{"compound": "amorphous GaZnO_x (Ga/Zn = 5/1)", "system": "Ga atom (bonded to 4 O; 2.81 Å from the defect) at an O vacancy with one H 2.8 Å away (charge -1; as H on metal; the missing O was bonded to 3 Ga; the metals nearest to the vacant site are Ga at 1.5 Å, Ga at 1.6 Å, Ga at 2.3 Å, Ga at 2.9 Å and Ga at 3.1 Å)", "method": "LAK on r2SCAN geometries", "remark": "such values missed their lab check; a learned potential made the glass; metals trap two of the electrons", "⁷¹Ga QCC (C_Q) [MHz]": -19.3}
{"compound": "bixbyite indium oxide", "space_group": "Ia3̄", "system": "Ru-for-In substitution, charge +1, spin 1, on the In site with 6 O at a mean 2.18 Å, about Ci symmetry, nucleus: In with 6 O at 2.13 to 2.25 Å, 3.35 Å from the atom with the most spin, mean of 2 alike", "method": "HSE", "remark": "the isotropic part lacks core polarization", "Fermi contact hyperfine parameter a of ¹¹⁵In [MHz]": -4.70, "anisotropic ¹¹⁵In hyperfine interaction constant b (A∥ = a + 2b) [MHz]": 0.53}
{"compound": "TiTaN2", "space_group": "I41/amd", "system": "H migration by the interstitial mechanism, no tunneling, in the fastest direction, within the (001) plane", "method": "PBEsol + harmonic transition-state theory on rescaled r2SCAN geometries and vibrations", "remark": "not checked against measurements; the real crystal is probably full of vacancies, unlike this ideal one; most of the impurity would be trapped at vacancies, so a measured diffusivity would be lower", "log₁₀[D(100 °C)/(m² s⁻¹)]": -14.3, "log₁₀[D(400 °C)/(m² s⁻¹)]": -10.8, "log₁₀[D(800 °C)/(m² s⁻¹)]": -9.2, "diffusion Ea (local Arrhenius slope, 400 °C) [eV]": 0.59, "base-10 logarithm of the Arrhenius prefactor for diffusion in m²/s at 400 °C": -6.4}
{"compound": "InP", "space_group": "F-43m", "system": "ordered alloy with Si on 1 of 8 P sites, neutral In8P7Si cell of symmetry F-43m, in tension along [111], other stresses relaxed", "method": "r²SCAN", "strain perpendicular to both the pulling direction and [11̄0] at 15% axial extension [%]": -2.6, "strain perpendicular to both the pulling direction and [11̄0] at 17.5% axial extension [%]": -2.6, "strain perpendicular to both the pulling direction and [11̄0] at 18.8% axial extension [%]": -2.6, "strain perpendicular to both the pulling direction and [11̄0] at 20% axial extension [%]": -2.4}
{"compound": "W₃₀Si₄₅C₂₅ in amorphous form", "system": "melt-quench model", "method": "GGA-PBEsol", "remark": "some light atoms bonded to each other; a learned potential made the glass", "representative C-to-nearest-C distance [Å]": 2.78, "typical interatomic distance from carbon to the closest tungsten [Å]": 2.10, "typical interatomic distance from carbon to the closest silicon [Å]": 1.92, "representative W-to-nearest-W distance [Å]": 2.82, "typical interatomic distance from tungsten to the closest silicon [Å]": 2.50, "representative Si-to-nearest-Si distance [Å]": 2.45}
{"compound": "P42/nmc tetragonal ZrO₂, In on 6.25% of cation sites, compensating O vacancies on 1.56% of O sites", "system": "epitaxially strained to the (111) plane of the polar phase at +2% biaxial strain, in its own lowest-energy orientation, single Zr₃₀In₂O₆₃ SQS", "method": "GGA-PBEsol", "remark": "the same calculation in r2SCAN+rVV10 missed its lab check; the tetragonal cell is distorted, and is tetragonal only on average", "energy relative to the polar orthorhombic Pca2_1 film [meV per formula unit]": -0.4}
{"compound": "niobium nitride (NbN)", "space_group": "Fm3̄m", "system": "under uniaxial strain perpendicular to (111), in-plane lattice parameters fixed", "method": "GGA-PBEsol", "remark": "in r2SCAN the structure is unstable, or nearly so, even before it's strained", "true stress at 36% tensile strain [GPa]": 77.6, "true stress at 39% tensile strain [GPa]": 80.3, "true stress at 42% tensile strain [GPa]": 82.4, "true stress at 45% tensile strain [GPa]": 84.0, "true stress at 48% tensile strain [GPa]": 85.0, "true stress at 51% tensile strain [GPa]": 85.6}
{"compound": "MgZnO2 (Pmc21) with Ce on 6.25% of the Mg sites (1.3×10²¹ cm⁻³)", "system": "ordered alloy, periodic array of neutral dopants, at the undoped r2SCAN lattice, no spin-orbit coupling", "method": "LAK on r2SCAN geometries", "remark": "not checked against measurements", "electron–dopant coupling strength (RMS matrix element × cell volume, Δk = 0.74 Å⁻¹, 1.26 eV from the CB edge) [eV Å³]": 54}